Calculated properties

We ran DFT (r2SCAN) on a (310)-oriented surface of TiNb<sub>15</sub>Co<sub>16</sub>Ge<sub>12</sub>Si<sub>4</sub> (I-43m) (treated as non-magnetic) and found that its surface energy γ is 2.8 J m⁻².
When a (01-12)-oriented surface of rhombohedral aluminum fluoride is calculated with DFT (r2SCAN) (remark: may be polar), the surface energy γ is 2.7 J m⁻².
We ran r2SCAN+rVV10 on interstitial Ag in Mg3In2SnTe8 (P-4) (remark: may include the filling of a band) and found that its Ag binding energy (one added atom) is 0.21 eV.
When Ga<sub>2</sub>Se<sub>5</sub> (C2/m) is calculated with vdW-DF-cx, the net magnetization is 0.0 μB/atom.
When BiMg<sub>2</sub>ScO<sub>6</sub> (R3) is calculated with DFT (r2SCAN), the G-modulus is 86 GPa and the Young's modulus E is 216 GPa.
We ran DFT (r2SCAN) on a (10-2)-oriented surface of Ti<sub>6</sub>Ru<sub>6</sub>OsAl (C2/m) and found that its surface energy γ is 2.9 J m⁻².
When barium aluminum tantalate (P-3m1) is calculated with DFT (r2SCAN), the net magnetization is 0.0 μB/atom.
We ran hybrid DFT (HSE06) on Cd<sub>2</sub>AlTaO<sub>6</sub> (P2<sub>1</sub>/c) and found that its calculated minimum vertical gap between the valence and conduction bands is 4.09 eV.
We ran DFT (r2SCAN) on Ti<sub>4</sub>C<sub>3</sub>As<sub>2</sub> (R-3m) and found that its calculated density is 4.96 g/cm³, its formation energy with respect to competing phases is 69 meV atom⁻¹, its cohesion energy is 6.10 eV per atom and its DOS(E<sub>F</sub>) is 0.18 per eV per atom.
When Ta<sub>2</sub>OsB<sub>2</sub> (Pmmn) is calculated with DFT-PBEsol, the G-modulus is 176 GPa and the Young's modulus E is 445 GPa.
We ran r2SCAN+rVV10 on Hf<sub>6</sub>Ge<sub>7</sub>Se<sub>7</sub> (I4/mmm) and found that its G-modulus is 65 GPa and its Young's modulus E is 160 GPa.
When a (211)-oriented surface of RbWO<sub>3</sub> (Pm-3m) is calculated with DFT-PBEsol, the surface energy γ is 0.9 J m⁻².
When Ge3As2Te6 (R3m) is calculated with rev-vdW-DF2, the E<sub>form</sub> is -0.1 eV per atom.
We ran DFT (r2SCAN) on BaSr<sub>9</sub>Be<sub>4</sub>Ti<sub>2</sub>N<sub>12</sub> (P2<sub>1</sub>/m) and found that its mean atomic volume is 17 A^3/atom.
When the (11-2) surface of Na3BN2 (P21/c) is calculated with DFT (r2SCAN), the surface energy γ is 0.6 J m⁻².
When NaGdGe<sub>38</sub>Se<sub>8</sub>S<sub>32</sub> (P1) is calculated with DFT (r2SCAN), the mean atomic volume is 23 A^3/atom.